{"compound": "cristobalite-type boron orthophosphate", "space_group": "I-4", "system": "+1% axial strain in the [100] direction", "method": "r2SCAN", "energy difference ΔE with respect to the unstrained lattice [meV per atom]": 0.143, "σ (uniaxial, tension positive) [GPa]": 1.239}